Calculated properties

Formula & System & Theory & Remark & Result \\
\hline
clean Rh(111) surface & C atom (bonded to 3 H and C) of intact adsorbed BuSH, adsorbate coverage of 1.01 per nm² & r2SCAN on r2SCAN+rVV10 geometries & at best metastable, as a reacted form is lower & C Bader charge (ground state) -0.02 e; Q$_{Bader}$ of C (final state, incl. core-hole charge) -1.12 e; number of electrons gained by the adsorbate on core-hole formation from Bader analysis, which overestimates the charge transfer 0.38 \\
Ga$_{2}$O$_{3}$ (amorphous) & O atom (bonded to 3 Ga; 3.96 Å from the defect) at interstitial H (charge -1; as H on metal; nearest metals Ga at 1.6 Å, Ga at 2.0 Å, Ga at 2.7 Å, Ga at 2.8 Å and Ga at 3.2 Å) & HSE06 on r2SCAN geometries & such values missed their lab check; a learned potential made the glass; usually not the lowest form at this charge & ¹⁷O NMR quadrupolar coupling parameter C_Q 4.98 MHz \\
clean Cu$_{2}$O(111) surface & ordered monolayer of the phosphonic acid C6H6F9O3P (R-PO(OH)2 → RPO3H* + H*, R = 1H,1H,2H,2H-perfluorohexyl, H* on a surface anion) & rev-vdW-DF2 & not checked against measurements; a non-stoichiometric surface may be more stable; a small difference, which magnifies errors; at one density or more, a proton has passed between the heads, so the equation gives their average form; at one density or more, includes a rearrangement of the surface; at one density or more, protons moved, so the layer isn't quite the equation's product & energy change per molecule added on taking the packing density from 1.61 to 2.15 per nm² (negative if energy is released) -2.9 eV \\
H-covered Si(110) surface, apart from the reacting sites & reaction SnCl2(g) → SnCl2* (addition to dangling bonds; the Sn atom bridges the two sites) at two bonded surface atoms (bare Si and bare Si), slab model with a 1.25 nm² lateral cell & HSE06-D3(BJ)//r2SCAN+rVV10 with a CCSD(T) cluster correction & not checked against measurements & energy of the product relative to the separated reactants -1.17 eV \\
(CH$_{3}$)$_{3}$CNH$_{2}$* on Si-terminated t-MoSi$_{2}$(112) & - & detailed balance with unit sticking on RPBE//rev-vdW-DF2 & the same calculation in rev-vdW-DF2 missed its lab check on binding energies & log10 k$_{des}$(200 °C) in s⁻¹ 12.4; log10 k$_{des}$(300 °C) in s⁻¹ 13.2; log10 k$_{des}$(400 °C) in s⁻¹ 13.8 \\
the aqueous conversion of [Zr(H2PO2)(OH)3(H2O)2] (distorted octahedral, singlet, ligand bound by 1 O) to [Zr(H2PO2)(OH)3(H2O)] (trigonal bipyramidal, singlet, ligand bound by 1 O) & balanced by liquid water; ligand, in any protonation state: hypophosphite & PBE0-D3(BJ)/SMD//B3LYP-D4 with no outer waters & not checked against measurements & ΔG⦵ at 25 °C 18.9 kJ/mol \\
Si-O bond breaking by F⁻(aq) in SiO$_{2}$ modeled as a SiF$_{3}$-OSiH$_{3}$ cluster & explicit solvation by 3 further H2O, 1 mol dm⁻³ etchant, by an associative mechanism & PBE0-D3(BJ)/SMD//B3LYP-D4 & this method missed its lab check & free energy of the Si–O bond-breaking transition state TS4 relative to the isolated reactants at 25 °C 4.7 kJ/mol; free energy of the product complex with respect to the isolated reactants at 25 °C -20.6 kJ/mol \\
gaseous SBr2 & name: sulfur dibromide & r2SCAN-D4//ωB97X-D3(BJ) & not checked against measurements & vertical ionization potential 8.94 eV; electron affinity (vertical) 1.03 eV; adiabatic electron affinity EA_ad 2.46 eV; anion vertical detachment energy 3.44 eV \\
PSG with a 1:8 P:Si atomic ratio (modeled as Si$_{32}$P$_{4}$O$_{74}$) & reaction Si-O + H2O → Si-OH + H-O of one molecule with one Si-O bond, for cleavage of one 1.63 Å bond selected for a low transition-state energy, where the attacked Si has 4 O neighbors and the departing O has 2 Si neighbors, with an Si–O–Si angle of 126° & PBE0-D3(BJ) on r2SCAN+rVV10 geometries & barely checked against measurements; the glass is a bond-switching model; probably about 0.2 eV too low, to judge by coupled cluster on molecules & energy of the transition state with respect to the separated reactants (free molecule and glass) 0.37 eV; transition-state energy above the molecule's lowest state beside the bond 0.71 eV \\
amorphous Ga-Zn-O with Ga:Zn = 2:1 & O vacancy (charge +1; the missing O was bonded to 3 Ga; nearest metals Ga at 1.9 Å, Ga at 2.1 Å, Ga at 2.4 Å, Ga at 2.8 Å and Zn at 3.1 Å) & HSE06 on r2SCAN geometries & not checked against measurements; a learned potential made the glass; this form is never the stable one in HSE06 & RMS field spread σ$_{B}$ of the whole In, Ga and H EPR hyperfine pattern about its center of gravity 74.8 mT; standard deviation of the complete electron paramagnetic resonance line shape from hyperfine coupling to all indium, gallium and hydrogen nuclei but the single largest contributor 5.8 mT; normalized participation ratio of the spin density (~170-atom cell) 0.035 \\
pristine CoSi$_{2}$(111) terminated by a complete Si–Co–Si triple layer & O atom (bonded to S) of intact adsorbed SOCl2, adsorbate coverage of 0.91 per nm² & r2SCAN+rVV10 & at best metastable, as a reacted form is lower & bonded O–S distance 1.44 Å; perpendicular height above the outermost heavy atom of the adsorbate-free substrate 2.5 Å \\
CH$_{3}$NCH adsorbate on Al$_{3}$Ti(110), Al-terminated & - & r2SCAN+rVV10//rev-vdW-DF2 & the same calculation in rev-vdW-DF2 missed its lab check & formation energy referenced to gas-phase CH$_{4}$, NH$_{3}$ and H$_{2}$ 2.43 eV \\